- InGaSeTe (#69): LDA (remark: doubtful: it includes the strain energy of another functional's geometry) energy relative to the Ima2 order 4.691 meV/atom
- TlGaTeSe (#40): PBE (remark: doubtful: it includes the strain energy of another functional's geometry) energy relative to the Ima2 order -1.705 meV/atom